Mg2IrCuO6 (No. 146), Ni-on-Cu substitution, on 1 of 4 sublattice sites | r2SCAN+rVV10 (remark: doubtful: the cells may be in different spin or electronic states, so their differences needn't come from the stated change) | electronic density of states near the Fermi level (within about 0.4 eV): 0.348 states/eV per atom
Hf3MnN (No. 63), neutral Hf vacancy (site 1 of 2), supercell of 30 atoms | GGA-PBEsol | electronic density of states near the Fermi level (within about 0.4 eV): 0.816 states/eV per atom | spin polarization near EF: -2.36 % | net spin magnetisation per cell: 1.472 μ_B | maximum spin magnetic moment on a single atom: 0.951 μ_B
Zr5TaIr2 (No. 115) | BEEF-vdW | electronic density of states near the Fermi level (within about 0.4 eV): 1.134 states/eV per atom | formation energy referenced to the Pm-3n phases of Zr3Ir and Ta3Ir: 27.21 meV atom⁻¹
W2Pt3Pd (No. 25), neutral O interstitial, supercell of 36 atoms | GGA-PBEsol | electronic density of states near the Fermi level (within about 0.4 eV): 0.515 states/eV per atom